DFT results

According to r²SCAN, a pair made of Cd-site In and a Cd vacancy in zinc blende cadmium(II) telluride (q = -1) (remark: such values missed their lab check, which had only other elements) has an initial-state Te 3d core-level binding energy shift relative to the pristine crystal for an atom 4.9 Å from the defect center of 0.16 eV, an initial-state Cd 3d core-level binding energy shift relative to the pristine crystal for an atom 5.1 Å from the defect center of -0.40 eV, an initial-state chemical shift of the Cd 3d binding energy with respect to the defect-free host, averaged over 4 atoms located 6.0 Å from the center of the defect of -0.42 eV and an initial-state Cd 3d core-level binding energy shift relative to the pristine crystal for an atom 6.8 Å from the defect center of -0.43 eV.